Calculated properties

crystal	symmetry	system	functional	cleavage energy Ecl [J/m2]
WS₂	P6₃/mmc	sheet, 4-layer	PET-OMat-S+D3(BJ) (machine-learned potential)	0.55
CaAsTe3	R-3	sheet, 2 layers	r²SCAN+D4	0.20